Computed values

DFT-PBEsol predicts that Mg₃HfTi₂Ag₆ in Cmmm, #65 (uniaxial [100] strain of -2%) has a density of states within about 0.4 eV of the Fermi level of 0.737 states/eV per atom, a spin polarisation near the Fermi level of 2.26 %, a largest spin moment on one atom of 0.646 μB, an energy relative to the unstrained cell of 1.511 meV/atom and a uniaxial stress, positive in tension of -1.211 GPa.

DFT-PBEsol predicts that CaMgSc₈Cd₂Zn₄ in P2/m, #10 has a density of states within about 0.4 eV of the Fermi level of 1.000 states/eV per atom.

HSE06+D3(BJ) predicts that NbPt3S8 in P-3m1 (+2.4% biaxial strain in the (0001) plane) has a density of states within about 0.4 eV of the Fermi level of 0.147 states/eV per atom.

DFT (r2SCAN) gives NiPtAg₄Cu₁₀ in Pm, #6 (uniaxial ε_[001] = +3%, ε⊥ = 0) a density of states within about 0.4 eV of the Fermi level of 0.382 states/eV per atom, an energy relative to the unstrained cell of 8.136 meV/atom and a uniaxial stress, positive in tension of 6.327 GPa.

DFT-PBEsol gives Ni₅Cu₇ in P3m1, #156 (biaxially strained by +2.4% in the (0001) plane) a density of states within about 0.4 eV of the Fermi level of 0.972 states/eV per atom, a spin polarisation near the Fermi level of -34.76 %, a largest spin moment on one atom of 0.464 μB and a mean in-plane stress, positive in tension of 7.979 GPa.

HISS predicts that FeMnCo₂Ni₈ in P-31m, #162 has a density of states within about 0.4 eV of the Fermi level of 0.300 states/eV per atom, a spin polarisation near the Fermi level of -35.35 % and a largest spin moment on one atom of 3.954 μB.

DFT-PBEsol predicts that PdPtS₄ in Pca2₁, #29 has a density of states within about 0.4 eV of the Fermi level of 0.654 states/eV per atom.

HISS predicts that YZrTiNi₉ in R3m, #160 (biaxially strained by +1% in the (0001) plane) has a density of states within about 0.4 eV of the Fermi level of 0.582 states/eV per atom.

TM gives TaMnNiRh in I-4m2, #119 a density of states within about 0.4 eV of the Fermi level of 0.784 states/eV per atom and a largest spin moment on one atom of 2.583 μB.

AM05 gives Mg₂Sn₅S₅Se₂ in R3m, #160 (biaxially strained by -2.4% in the (10-10) plane) a density of states within about 0.4 eV of the Fermi level of 0.073 states/eV per atom.

SCAN+rVV10 predicts that Ca₂CrP₃ in P-1, #2 (biaxially strained by -1% in the (001) plane) has a density of states within about 0.4 eV of the Fermi level of 0.387 states/eV per atom.

BEEF-vdW gives PtFe6Ni7 in P4/mmm (at 1.5 GPa) (remark: doubtful: the average over energy may be far from the value at the Fermi level itself, and can even change the other way) a density of states within about 0.4 eV of the Fermi level of 0.861 states/eV per atom.

vdW-DF2 predicts that LaCrO4 in C2/c (on the lattice of LaMoO4) has a density of states within about 0.4 eV of the Fermi level of 0.362 states/eV per atom, a spin polarisation near the Fermi level of 95.06 % and a largest spin moment on one atom of 0.878 μB.

DFT-PBEsol predicts that Ni₂Au₃CuSn₆ in P-31m, #162 (ordered, space group P-31m, 67% unlike pairs) has a density of states within about 0.4 eV of the Fermi level of 0.396 states/eV per atom.

hybrid DFT (HSE06) predicts that Fe3Co2PdNi6 in Pmm2 has a density of states within about 0.4 eV of the Fermi level of 0.264 states/eV per atom, a spin polarisation near the Fermi level of -14.16 % and a largest spin moment on one atom of 3.521 μB.

hybrid DFT (HSE06) predicts that PtNi₃S₆ in R-3, #148 (ordered, space group R-3, 50% unlike pairs) has a density of states within about 0.4 eV of the Fermi level of 0.415 states/eV per atom.

PBEsol+SOC gives D024 ZrPd3 in P63/mmc a density of states within about 0.4 eV of the Fermi level of 0.195 states/eV per atom.

rev-vdW-DF2 gives Hf₂ZrNbS₈ in P3m1, #156 (uniaxial [1-100] strain of +1.6%) a density of states within about 0.4 eV of the Fermi level of 0.242 states/eV per atom, an energy relative to the unstrained cell of 2.200 meV/atom and a uniaxial stress, positive in tension of 2.116 GPa.

DFT-PBEsol predicts that CoGe2 in Cmce has a density of states within about 0.4 eV of the Fermi level of 0.442 states/eV per atom.

DFT-PBEsol gives Ge6Si5C3 in Cm (-1% uniaxial strain along [001]) a density of states within about 0.4 eV of the Fermi level of 0.085 states/eV per atom, an energy relative to the unstrained cell of 0.777 meV/atom and a uniaxial stress, positive in tension of -1.408 GPa.

optB88-vdW gives WCo2Pt in I4/mmm (at 5 GPa) a density of states within about 0.4 eV of the Fermi level of 1.082 states/eV per atom and a largest spin moment on one atom of 0.452 μB.

rev-vdW-DF2 predicts that Hf₂V₂SSe₇ in P3m1, #156 (remark: doubtful: the cell isn't fully relaxed) has a density of states within about 0.4 eV of the Fermi level of 0.436 states/eV per atom, a spin polarisation near the Fermi level of -15.19 % and a largest spin moment on one atom of 0.972 μB.

r²SCAN+rVV10 gives Ag2Sb2MnSe6 in C2/c a density of states within about 0.4 eV of the Fermi level of 0.380 states/eV per atom, a spin polarisation near the Fermi level of 35.65 % and a largest spin moment on one atom of 4.141 μB.

DFT (r2SCAN) gives WTiCrC3 in P-6m2 (P-6m2 order with 0% unlike pairs) a density of states within about 0.4 eV of the Fermi level of 0.424 states/eV per atom, a spin polarisation near the Fermi level of 15.65 %, a largest spin moment on one atom of 0.165 μB and an energy relative to the P3m1 order of 2.903 meV/atom.